According to PET-OMAD-S (machine-learned potential), Nb2WTiO8 (space group Cmmm) has a volume of 11.2 Å3/atom.

According to GGA-PBEsol, hexagonal CeGa2 (space group #191) has a volume of 21.2 Å3/atom.

According to r²SCAN, orthorhombic SrNiIn4 (space group #63) has a volume of 23.5 Å3/atom.

At the GGA-PBEsol level, WCo2Al (space group P4/mmm) shows a volume of 11.9 Å3/atom.